We ran r2SCAN+rVV10 on tetragonal Bi₂CuLa(111) [P4/nmm] and found that its work function is 3.89 eV.